Calculated properties

Task: estimate the r2SCAN meta-GGA result for Hf1 Os1 [Pm-3m].
Answer: ΔH_f -0.77 eV per atom
In the lab, it shows a formation enthalpy of -93.4 kJ/mol.

Q: What does r2SCAN meta-GGA give for Mn3(BO3)2 [Pnnm]?
A: The computed smallest direct gap is 2.72 eV.

Q: What does HSE06 hybrid DFT give for Ge2SeS3 [P2221]?
A: The computed bandgap energy is 3.17 eV.

Task: estimate the r²SCAN+rVV10 result for Ga1 K1 Te2 [I4/mcm].
Answer: cell volume per atom 31.5 A^3/atom